DFT results

formula, system, theory, remark, density of atomic contacts across the interface between film-side Hf and electrode-side W [per nm²], shortest Hf(film)–W(electrode) distance [Å], mean interfacial bond length between film Hf and electrode W [Å]
a shorted capacitor of polar (Pca21) Hf0.5Zr0.5O2 (001) between W(110) electrodes, "8 cation planes thick, ordered alloy, bcc W strained to fit the film, abrupt single-domain model, polarization counted from cubic fluorite, with 1/2 F added for each outermost cation at its top interface, polarized toward the top interface, at the interface that the polarization points away from", r2SCAN+rVV10, not checked against measurements, 15.1, 2.95, 3.52